Q: What does r²SCAN+rVV10 give for tetragonal In4SbTe3 (space group I4/mmm)?
A: The enthalpy of formation is -0.34 eV per atom.

Q: What does r²SCAN+rVV10 give for tetragonal AlHg2CuSe4 (space group I-4)?
A: The enthalpy of formation is -0.49 eV per atom.

Q: What does DFT-r2SCAN give for monoclinic La8Na7NS14 (space group Cm)?
A: The enthalpy of formation is -2.08 eV per atom.

In experiments on TeO2 (P41212), the formation enthalpy is -322.4 kJ/mol, or -1.114 eV/atom (298 K).
Task: estimate the DFT-PBEsol result for monoclinic TeO2 (space group P2).
Answer: enthalpy of formation -1.03 eV per atom

Q: What does DFT-r2SCAN give for rhombohedral Al6Ag7YO14 (space group R-3)?
A: The enthalpy of formation is -2.18 eV per atom.

Task: estimate the DFT-r2SCAN result for monoclinic Ni24Ge24C (space group Pm) (NSP calculation).
Answer: enthalpy of formation -0.19 eV per atom

Task: estimate the DFT-r2SCAN result for orthorhombic Ni4CoY (space group Cmmm).
Answer: enthalpy of formation -0.25 eV per atom

Task: estimate the DFT-r2SCAN result for tetragonal Ru15Sr8As16 (space group P-4m2).
Answer: enthalpy of formation -0.76 eV per atom

Task: estimate the r²SCAN+rVV10 result for monoclinic SiBAsO6 (space group P21).
Answer: enthalpy of formation -2.22 eV per atom

Task: estimate the DFT-HSE06 result for tetragonal Ti2Sc2LiN5 (space group P42/n).
Answer: enthalpy of formation -1.70 eV per atom

Q: What does DFT-r2SCAN give for tetragonal Ba5Sr2O9 (space group I4/mmm)?
A: The enthalpy of formation is -2.53 eV per atom.

Q: What does DFT-r2SCAN give for cubic Ta2Ti2Cu3NaO12 (space group Pn-3)?
A: The enthalpy of formation is -2.43 eV per atom.

Q: What does DFT-r2SCAN give for rhombohedral Nb2Ti3Zn2N4 (space group R-3m)?
A: The enthalpy of formation is -1.28 eV per atom.

Q: What does DFT-r2SCAN give for Hf2GaC (space group R-3m)?
A: The enthalpy of formation is -0.82 eV per atom.

Task: estimate the r²SCAN+rVV10 result for cubic GaMg3N (space group Pm-3m).
Answer: enthalpy of formation -0.47 eV per atom

Task: estimate the DFT-r2SCAN result for triclinic Ga4O8H8Cl3F (space group P1).
Answer: enthalpy of formation -1.47 eV per atom